First-principles data

[r2SCAN0] Li2B4O7 (LB4) (I41cd): static relative permittivity = 6 [lab value: static permittivity 9.5 (single crystal, (110) cut, <001> propagation SAW substrate)]